DFT results

Crystal  Symmetry  Method  Result
Be2GeO4  P-1, No. 2  r2SCAN meta-GGA  incompressibility 170 GPa
Pd29Se4  P-42m, No. 111  r2SCAN meta-GGA  ρ_calc 10.33 g/cm3; formation energy ΔE_cp relative to the most competing phases 30 meV per atom; cohesive energy E_c 3.98 eV/atom; density of states at the Fermi level 1.03 per eV per atom
AlCo10B3  Fm-3m, No. 225  r2SCAN meta-GGA  ρ_calc 7.79 g/cm3; formation energy ΔE_cp relative to the most competing phases 65 meV per atom; cohesive energy E_c 5.09 eV/atom; density of states at the Fermi level 0.92 per eV per atom
CsAsS2  C2/m, No. 12  HSE06 hybrid DFT  calculated band gap 2.39 eV
TiHfSi3Se  Cmcm, No. 63  r2SCAN meta-GGA  magnetization M 0.00 μ_B/atom
rock-salt SnAs  Fm-3m, No. 225  r²SCAN+rVV10  magnetization M 0.00 μ_B/atom
ZnCd2Te3  Cc, No. 9  HSE06 hybrid DFT  calculated minimum direct band gap 1.76 eV; calculated fundamental gap including spin–orbit effects 1.47 eV
IrSi2  Cmce  HSE06 hybrid DFT  calculated band gap 0.00 eV